Computed values

Compound, Symmetry, Case, Method, Remark, Calculated band gap [eV], experiment
Na3PS3, R3m, -, DFT-HSE06, -, 3.39, -
Al2As5B2Ga, R3m, -, DFT-PBEsol, -, 0.21, -
CdMgS2, P3m1, "uniaxial strain ∥ [1-100]: -3%, transverse dimensions constant", DFT-r2SCAN, -, 2.49, -
Au2Br3Cl, Pm, at 8 gigapascals, HSE06+D3(BJ), "doubtful: the run may have ended in a false, metastable or unconverged electronic or spin state", 0.00, -
CsSbSe2, R3m, -, DSH, -, 1.15, -
VIr, Cmcm, -, LDA+SOC, -, 0.00, -
AlF6Fr2Na, Fm-3m, -, DFT-HSE06, -, 8.14, -
BiRbSe2, R-3m, with the lattice vectors of RbBiS2, B3LYP, -, 2.29, -
Cl3I3InNa3, P1, -, DFT-r2SCAN, -, 2.16, -
MnNNi2Sn, P4/mmm, -, r2SCAN+rVV10, -, 0.00, -
CuGaO2, C2/m, -, GW (G0W0 from r2SCAN), -, 2.28, CuGaO2 (delafossite): optical gap = 3.6 eV (direct absorption edge)
chalcostibite CuS2Sb, -, -, DFT-r2SCAN, -, 0.96, "optical gap = 1.5 eV (surface oxidised to antimony oxide, optical measurements)"
Ga2Sr, I41/amd, -, DFT-HSE06, -, 0.00, -
CK, Immm, -, DFT-HSE06, -, 4.55, -
La2Na2SSe3, P3m1, -, DFT-HSE06, -, 2.80, -
Pt3SSe4Te, P3m1, (0001) plane strained biaxially by +2%, DFT (LDA), -, 0.00, -
Al5GaP3Sb3, Pmm2, -, SCAN0, -, 1.59, -
Ge4MoSi4WZr2, C222, -, WC, -, 0.00, -
BaSe2Zr, P63/mmc, -, N12-SX, -, 0.00, -
CuHg2GaS4, I-4, on the lattice of CuHg2GaSe4, PBEsol+D3(BJ), -, 0.00, -
As4HgIn4S, R3m, -, mBEEF, doubtful: the gap is so narrow that the bands may be crossed or inverted, 0.02, -
AlGeSrZn2, Fmm2, -, DFT-HSE06, -, 0.00, -
Na2TaNb5O16, P1, -, r2SCANh, -, 4.21, -
Co4NiRu3, C222, -, DFT-PBEsol, -, 0.00, -
Li3PSe4, I-42m, -, HISS, -, 3.48, -
AgAuS, P21/m, -, r2SCANh, -, 0.90, -
Al3As3Ga2Sb2, Cm, (001) plane strained biaxially by +1%, mTASK, -, 1.83, -
CuPt-ordered GaAlAs2, R3m, -, DFT-HSE06, -, 0.76, -
CTi, Immm, with the lattice vectors of TiB, DFT-HSE06, -, 0.00, -
BaLiSb, P-6m2, -, HSE06@PBE, -, 1.22, -
O4SSr, I41/amd, -, DFT-HSE06, -, 7.58, -
CuMn2Ni3, P4/mmm, -, HSEsol, doubtful: it relaxed to a cell whose proportions differ from the given one's by over 8%, 0.00, -